{"compound": "Cu2HgGeTe2Se2", "space_group": "C2, #5", "method": "Boltzmann equation in r2SCAN+rVV10", "ratio of coherence conductivity κc to total lattice thermal conductivity κL at 300 K (BTE with the r2SCAN functional) [%]": 4.78, "average frequency-normalised phonon linewidth at 300 K (Boltzmann transport, r2SCAN) [%]": 3.03}
{"compound": "CdGa4As4Se", "space_group": "R3m, #160", "method": "HSE06+D3", "mean atomic volume [Å^3/atom]": 23}